{"compound": "Mg2As2O5", "space_group": "P-1", "method": "HSE06", "calculated direct band gap [eV]": 4.33, "calculated band gap with SOC [eV]": 4.20}
{"compound": "Ca2AlTaO6", "space_group": "I4/m", "method": "r2SCAN", "effective mass of electrons [m₀]": 1.30}